Calculated properties

At the PBE0-D3(BJ)//ωB97X-D3(BJ) level, gaseous MoF5(hmds) (name: (bis(trimethylsilyl)amido)pentafluoromolybdenum) (remark: not checked against measurements; the ion is at best metastable) shows an adiabatic ionization energy of 9.18 eV. At the B2GP-PLYP-D3(BJ)//ωB97X-D3(BJ) level, gaseous TeCl(NMe2) (name: chloro(dimethylamido)tellurium) (remark: not checked against measurements; the ion is at best metastable) shows an adiabatic ionization energy of 7.81 eV. According to ωB97M-V//ωB97X-D3(BJ), gaseous VEt3 (name: triethylvanadium) (remark: not checked against measurements) has an adiabatic ionisation energy to the rearranged cation of 6.35 eV. At the ωB97M-V//ωB97X-D3(BJ) level, gaseous NiMe(cod) (name: (1,5-cyclooctadiene)(methyl)nickel) (remark: not checked against measurements; a ground state's spin is unsure) shows an adiabatic ionization energy of 6.43 eV. At the ωB97M-V//ωB97X-D3(BJ) level, gaseous La(NCO)2 (name: bis(isocyanato)lanthanum) (remark: not checked against measurements) shows an adiabatic ionization energy of 5.66 eV. At the ωB97M-V//ωB97X-D3(BJ) level, gaseous WCl5(NHtBu) (name: (tert-butylamido)pentachlorotungsten) (remark: not checked against measurements; the ion is at best metastable) shows an adiabatic ionization energy of 8.81 eV. At the ωB97M-V//ωB97X-D3(BJ) level, gaseous Ni(allyl)(hfac) (name: (allyl)(hexafluoroacetylacetonato)nickel) (remark: not checked against measurements) shows an adiabatic ionisation energy to the rearranged cation of 8.25 eV, a vertical electron affinity (VEA) of 0.89 eV, an EA_ad of 1.37 eV and a first VDE of the corresponding monoanion of 1.69 eV. At the ωB97M-V//ωB97X-D3(BJ) level, gaseous Fe(acac)3 (name: tris(acetylacetonato)iron) (remark: not checked against measurements; a ground state's spin is unsure) shows an adiabatic ionization energy of 7.71 eV. At the ωB97M-V//ωB97X-D3(BJ) level, gaseous CrO2(NEtMe) (name: (ethylmethylamido)dioxochromium) (remark: not checked against measurements; a ground state's spin is unsure; spin-contaminated) shows an adiabatic ionisation energy to the rearranged cation of 8.60 eV. At the ωB97M-V//ωB97X-D3(BJ) level, gaseous NbCl3(OiPr) (name: trichloro(isopropoxo)niobium) (remark: not checked against measurements) shows an adiabatic ionization energy of 6.98 eV. At the B2GP-PLYP-D3(BJ)//ωB97X-D3(BJ) level, gaseous BMe2(NiPr2) (name: (diisopropylamino)dimethylborane) (remark: not checked against measurements) shows an adiabatic ionization energy of 7.86 eV. According to B2GP-PLYP-D3(BJ)//ωB97X-D3(BJ), gaseous TaCl4(NiPr2) (name: tetrachloro(diisopropylamido)tantalum) (remark: not checked against measurements; the ion is at best metastable) has an adiabatic ionization energy of 8.30 eV. At the PBE0-D3(BJ)//ωB97X-D3(BJ) level, gaseous Fe(CO)3(thf) (name: tricarbonyl(tetrahydrofuran)iron) (remark: not checked against measurements; a ground state's spin is unsure) shows an adiabatic ionization energy of 6.22 eV. According to PBE0-D3(BJ)//ωB97X-D3(BJ), gaseous Cu(nacnac)(OH2) (name: aqua(N,N'-dimethyl-2,4-pentanediiminato)copper) (remark: not checked against measurements; a structure keeps a stray imaginary mode) has an adiabatic ionization energy of 6.01 eV. At the ωB97M-V//ωB97X-D3(BJ) level, gaseous NbCl4(OtBu) (name: (tert-butoxo)tetrachloroniobium) (remark: not checked against measurements; the ion is at best metastable) shows an adiabatic ionization energy of 9.45 eV. According to ωB97M-V//ωB97X-D3(BJ), gaseous Hf(OMe)2(OSiMe3) (name: dimethoxo(trimethylsiloxo)hafnium) (remark: not checked against measurements) has an adiabatic ionisation energy to the rearranged cation of 5.56 eV. At the ωB97M-V//ωB97X-D3(BJ) level, gaseous W(CO)5(SMe2) (name: pentacarbonyl(dimethyl sulfide)tungsten) (remark: not checked against measurements; far from the other functionals) shows an adiabatic ionization energy of 7.17 eV. According to CCSD(T)//ωB97X-D3(BJ), gaseous Nb(NH2)5 (name: pentaamidoniobium) (remark: not checked against measurements) has an adiabatic ionization energy of 7.58 eV, an EA_ad of 0.67 eV and a first VDE of the corresponding monoanion of 1.20 eV. At the r2SCAN-D4//ωB97X-D3(BJ) level, gaseous AsMe2(tBu) (name: (tert-butyl)dimethylarsine) shows an adiabatic ionization energy of 7.52 eV.